Formula	Space group	Case	Theory	Ionisation energy [eV]	lab value
Sr2Ca3CdO6	Fddd	(103) surface	r2SCAN meta-GGA	4.11	-
6H-GaAs (11-20) surface	-	-	r2SCAN meta-GGA	5.25	GaAs (F-43m): ionisation energy = 5.5 eV (sum of gap and electron affinity)